Simulation summary

[PBEsol] individual O atom on the (211) surface of W: d_min(adatom–W) at the saddle point of the lowest-energy hopping path = 1.74 Å, height above the topmost atom of the clean surface at the saddle point of the lowest-barrier hop = 1.92 Å, Bader charge at the saddle point of the lowest-barrier hop = -0.90 e, absolute Hirshfeld spin moment of the adatom at the saddle point of the easiest hop = 0.00 Bohr magnetons